Calculated properties

NaZnMoO5H (space group Pnma) by HSE06 -> electronic permittivity 3.08, refractive index 1.76, birefringence 0.066, reflectance below the gap 0.075, electronic polarisability 10.8 Å³ per formula unit
NiBa3ON2 (space group P4/mmm) by HSE06 -> electronic permittivity 5.13, refractive index 2.27, birefringence 0.180, reflectance below the gap 0.150, electronic polarisability 20.7 Å³ per formula unit
MoNa4O2N2 (space group P-1) by r2SCAN -> electronic permittivity 3.16, ionic permittivity 3.66, refractive index 1.78, birefringence 0.155, reflectance below the gap 0.078, electronic polarisability 13.4 Å³ per formula unit
Ag2Si2O5 (space group Pbcn) by HSE06 -> electronic permittivity 3.00, refractive index 1.73, birefringence 0.085, reflectance below the gap 0.072, electronic polarisability 12.1 Å³ per formula unit